First-principles data

Mn2FeGa in F-43m, (110) surface, 6.0 Å film by GGA-PBEsol (remark: doubtful: the cells may be in different spin or electronic states, so their differences needn't come from the stated change) => surface energy σ 2.32 J m-2
BaCu<sub>2</sub>O<sub>2</sub> in I4<sub>1</sub>/amd by r²SCAN0 => calculated width of the largest electronic gap close to E<sub>F</sub> 3.530 eV, calculated gap between the highest occupied and lowest unoccupied levels 3.530 eV
Al<sub>12</sub>Cr(001) surface in Im-3, d<sub>slab</sub> = 3.7 Å by HSE => average DOS within approximately ±0.2 eV of the Fermi level 0.284 states/eV per atom, electron spin polarization in an energy window around E<sub>F</sub> -13.06 %, largest single-site spin moment (m<sub>max</sub>) 3.825 μ_B
AsCsPb in Cm, K<sub>Cs</sub>, 1 out of 12 by r²SCAN => a-axis length 7.579 Å, lattice constant b 4.385 Å, c-axis length 7.280 Å, average distance from the impurity site to the 3 nearest atoms 3.299 Å, ΔV<sub>atom</sub>/V<sub>atom</sub> -0.802 %